Crystal, Method, Remark, Migration energy of the substitutional calcium–rhodium vacancy complex along [001] [eV], Migration energy of the substitutional calcium–rhodium vacancy complex along [1-20] [eV]
calcium grain-boundary diffusion along the CSL Σ5 (210)[001] symmetric tilt boundary in face-centred cubic rhodium, DFT-PBEsol, the same calculation in r2SCAN missed its lab check, 3.02, 3.29